Simulation summary

monoclinic Sr8In2Ga (C2/m); DFT (r2SCAN) (remark: metallic, and in good metals electrons carry most of the heat); bulk modulus divided by modulus of rigidity 1.43; speed of longitudinal sound waves 3.20 km s⁻¹; speed of sound (transverse waves) 1.93 km s⁻¹; average sound speed v_avg 2.13 km s⁻¹; θ_Debye 185 K; κ_min 0.33 W m-1 K-1